DFT results

Crystal  Space group  Case  Functional  Remark  Substitution energy [eV]
PtAu  P4/mmm  Zn substituting for Au (next to 8 Au and 4 Pt), 1 in 12  GGA-PBEsol  doubtful  -0.92